Computed values

Formula & Space group & Theory & Result \\
\hline
Hf-Ir-Sn compound Hf6IrSn2 & P-62m, No. 189 & DFT (r2SCAN) & lightness in the CIE L*a*b* color space 77; CIELAB red-green coordinate a* 0.00; b* value 4; C*ab 4 \\
Zr-Cu-Au-Al compound Zr2CuAu3Al2 & P3m1, No. 156 & DFT (r2SCAN) & position of the reflectivity dip 690 nm; reflectivity at the dip 48 % \\
copper nickel fluoride Cu3NiF6 & P-1, No. 2 & r²SCAN+U & elastic stiffness C44 17.5 GPa; elastic stiffness C55 16.5 GPa; elastic stiffness C66 11.2 GPa; elastic stiffness C14 4.8 GPa; elastic stiffness C15 12.8 GPa; elastic stiffness C16 5.2 GPa \\
Ca5Sn2As & I4/mcm & DFT (r2SCAN) & electric field gradient Vzz at Sn 20.3 ×10²¹ V/m²; EFG asymmetry parameter η at the Sn site 0.41; electric field gradient Vzz at As -0.67 ×10²¹ V/m²; EFG asymmetry parameter η at the As site 0.00; magnitude of e²qQ/h at the As site 5.04 MHz; max. NQR freq. (As) 2.52 MHz \\